## SnS-structured monolayer SnSiSeTe with Si and Se uppermost and Sn and Te lowermost, relaxed from a polar start
HSE06 on r2SCAN+rVV10 geometries results
remark: not checked against measurements; another form is lower than the polar one
valence band edge with respect to the vacuum above, at 0.80 of the distance from Γ to X: -5.488 eV
energy of the conduction band bottom at Y with the top-side vacuum level set to zero: -4.253 eV